First-principles data

| crystal | space group | case | theory | calculated energy of the lowest unoccupied state relative to the highest occupied state [eV] |
|---|---|---|---|---|
| NaZnSO4F | C2/c | P substituting for O (site 2 of 2), 1 in 16 | PBEsol | 1.131 |
| trigonal Hg2Zn4S5Se | P3m1, No. 156 | Ga replacing Hg (site 1 of 2), site fraction 1/6 | HSE06 | 0.000 |
| trigonal InGa5Sb6 | P3m1, No. 156 | neutral Sb-site vacancy (site 1 of 6), 36-atom supercell | r²SCAN+D4 | 0.000 |
| SnGe5 | Cm | In substituting for Sn, 1 in 6 | PBEsol | 0.000 |
| rhombohedral Ga5PAs3Sb | R3m, No. 160 | Bi replacing As (site 1 of 3), site fraction 1/12 | PBEsol | 0.000 |
| monoclinic Sc4H11F | Cm, No. 8 | - | r²SCAN+D3(BJ) | 0.069 |
| PbSi2C3 | P3m1 | B substituting for C (site 4 of 6), 16.7% B | rSCAN | 0.000 |
| monoclinic In5Ga3As3Sb5 | Cm, No. 8 | neutral In-site vacancy (site 4 of 5), 32-atom supercell | r²SCAN+rVV10 | 0.000 |